Simulation summary

Pm-3m ZrRu(110) on Pm-3m CsHgF3(110) was studied in r²SCAN+rVV10 (remark: this method failed a lab check: work of separation), where its work of separation equals 3.25 J/m².
Within r²SCAN+rVV10, SiC$_2$N$_4$(110) with a Ni$_3$Sn$_4$(001) overlayer (remark: this method failed a lab check: work of separation) is found to have a work of separation of 0.41 J/m².
Within r²SCAN+rVV10, Mg(0001) on Sr-ended SrHfO3(101) (orthorhombic perovskite structure) (remark: this method failed a lab check: a work of adhesion's change between two substrates) is found to have a work of separation of 0.76 J/m², a work of adhesion (at most twice the metal's surface energy) of 0.76 J/m² and a contact angle of 81 degrees.
Pm-3m NbRh3(100) on I4/mmm Pt2Si(100) was studied in r²SCAN+rVV10, where its work of separation equals 4.37 J/m², its shortest distance across equals 2.35 Å and its contact potential equals -0.52 eV.